First-principles data

crystal, space group, system, method, remark, result
cubic Y₃Au₃Bi₄, "I4̄3d, cubic", vacancy on the Y sublattice, r2SCAN+rVV10 with HSE06 band edges, further charges may be stable, transition level above valence band (0/-1) 0.12 eV; transition level below conduction band (0/-1) 0.63 eV; transition level above valence band (-1/-3) 0.30 eV; transition level below conduction band (-1/-3) 0.44 eV
beta′-AgZn, Pm-3m, "(110) surface, ending in AgZn over AgZn", r2SCAN meta-GGA, -, outer atoms move out from slab middle (Ag) 0.02 Å; outer atoms move out from slab middle (Zn) 0.03 Å
hexagonal Y₃CoAlS₇, "P6₃, hexagonal", -, r2SCAN meta-GGA, -, calculated band gap 0.7 eV
PtₓAg₁₋ₓS (x = 0.933), "P4₂/mmc, tetragonal", random-alloy phase, r2SCAN meta-GGA, -, mixing energy 5.8 meV/atom; interaction parameter 0.185 eV per shared site; density 9.72 g/cm³; volume above Vegard's law 0.0 %
K2NiF4-type Ba₂ZrS₄, -, "neutral vacancy on the Ba sublattice, μ_Ba at the Ba-rich limit", r2SCAN+rVV10, -, change of net moment 0.0 μB
monoclinic CaBi₂O₄, "C2/c, monoclinic", "Sn on the Bi site, on the 8f position with (x, y, z) = (0.08, 0.26, 0.99)", HSE06 hybrid DFT, -, transition level above valence band (+1/0) 1.77 eV; transition level below conduction band (+1/0) 1.90 eV; transition level above valence band (0/-1) 1.88 eV; transition level below conduction band (0/-1) 1.79 eV
α-ZnP₂O₆, -, "F on the O site, Wyckoff position 8f (0.15, 0.26, 0.19), at the chemical potential limit most favorable to the defect", r2SCAN with HSE06 band edges, -, formation energy with Fermi level at valence band top (charge +1) -2.94 eV; formation energy with Fermi level at valence band top (charge 0) 2.40 eV; formation energy with Fermi level at valence band top (charge -1) 6.75 eV
trigonal In₂TeO₆ (112̄0) surface, "P321, trigonal", "outermost layer 2 In, subsurface 2 O, from the bulk band edges", r2SCAN meta-GGA, -, electron affinity 5.4 eV
rhombohedral NiPdF₆ (101̄1) surface, "R3̄, rhombohedral", "outermost layer half a layer of Ni, subsurface F, from the bulk band edges", HSE06 hybrid DFT, -, ionization energy 10.6 eV
HfSe3, P21/m, "Sb on Se's site, site 2e at 0.61 0.25 0.83", HSE06 hybrid DFT, -, transition level above valence band (+3/+2) 0.04 eV; transition level below conduction band (+3/+2) 0.90 eV; transition level above valence band (+2/+1) 0.13 eV; transition level below conduction band (+2/+1) 0.82 eV; transition level above valence band (+1/0) 0.44 eV; transition level below conduction band (+1/0) 0.50 eV
fluorite PuO₂ (331) surface, -, "outermost layer O, subsurface Pu", r2SCAN meta-GGA, -, moment within spheres of topmost atoms (Pu) 3.51 μB
Si, -, "diffusion of Si-site Sb via Si vacancies, 1- charge state", r2SCAN meta-GGA, -, migration barrier (in all three dimensions) 1.21 eV
monoclinic YCuSe₂, "C2/m, monoclinic", "Mg on the Cu site, under the most favorable growth conditions for the defect", r2SCAN with HSE06 band edges, -, formation energy with Fermi level in mid gap 1.15 eV
Sc2SeS2, Immm, "(103) surface, ending in S over Sc2Se, from the bulk band edges", HSE06 hybrid DFT, -, ionization energy 6.1 eV
β-Li3TaO4, C2/c, "Li vacancy, site 8f at 0.19 0.12 0.89", r2SCAN with HSE06 band edges, -, emission width at 300 K (electron capture at charge 0) 0.81 eV
tetragonal Ca₂Pt₄P₃ (101) surface, "I4̄m2, tetragonal", "outermost layer half a layer of Ca, subsurface Pt, Ca and P", r2SCAN meta-GGA, -, work function 3.5 eV
orthorhombic MgTe₂O₅ (010) surface, "Pbcn, orthorhombic", "outermost layer MgO₃, subsurface 2 Te, from the bulk band edges", HSE06 hybrid DFT, -, ionization energy 6.5 eV
AlN, -, "C migration by the vacancy mechanism, wurtzite, on N's site, paired with a vacancy of N, charge 0", CCSD(T) embedded in RPA+, this method missed its lab check, migration barrier (within the (0 0 1) plane) 5.11 eV
AlB2-type ZrB₂, "P6/mmm, hexagonal", dilute O on the B site, r2SCAN meta-GGA, with a chemical potential of -1.59 eV for the replaced atom, heat of solution from its element -0.11 eV
ZnO, -, "Kᵢ diffusion, 1+ charge state", HSE06 hybrid DFT, -, migration barrier (within the (0 0 1) plane) 0.35 eV
orthorhombic YScO₃ (121) surface, "Pnma, orthorhombic", "outermost layer O, subsurface 2 O, O and O, from the bulk band edges", r2SCAN meta-GGA, -, electron affinity 1.7 eV
monoclinic Hf₃SnO₈, "P2, monoclinic", self-localized electron, r2SCAN meta-GGA, -, trapping energy 0.54 eV; level below conduction band 1.91 eV; distortion energy 1.37 eV; hopping barrier 0.40 eV
rhombohedral AgSbTe₂ (101̄1) surface, -, "outermost layer half a layer of Ag, subsurface Te", r2SCAN+rVV10, -, tensile surface stress averaged over directions -0.9 N/m
K2AlF5·H2O, Cmcm, "F vacancy, site 8e at 0.2 0 0", r2SCAN with HSE06 band edges, -, zero phonon line (hole capture at charge 0) 6.36 eV; relaxation energy (hole capture at charge 0) 2.38 eV; mean phonon energy (hole capture at charge 0) 58 meV; lower bound on the Huang Rhys factor (hole capture at charge 0) 41.0; classical barrier to nonradiative capture (hole capture at charge 0) 1.66 eV; emission peak if radiative (hole capture at charge 0) 3.98 eV